| formula | case | functional | remark | result |
|---|---|---|---|---|
| vacuum-separated HfO$_{2}$ (010) slab containing 6 cation layers and constructed from the monoclinic structure (space group P21/c) | with 2 NH3 taken up on each face per 26 Å² cell | r²SCAN+rVV10 | not checked against measurements | spacing between cation layers 1 and 2 (counted from the surface, mean of both faces) 2.593 Å; spacing between cation layers 2 and 3 (counted from the surface, mean of both faces) 2.597 Å; spacing between cation layers 3 and 4 (counted from the surface, mean of both faces) 2.589 Å |
| freestanding ZrO$_{2}$ membrane with (111) faces and 4 cation layers, derived from the polar oIII polymorph (Pca2_1) | polar axis c, bare | r²SCAN+rVV10 | not checked against measurements | spacing between cation layers 1 and 2 (counted from the polarization's positive face) 2.950 Å; spacing between cation layers 2 and 3 (counted from the polarization's positive face) 2.987 Å; spacing between cation layers 3 and 4 (counted from the polarization's positive face) 2.968 Å |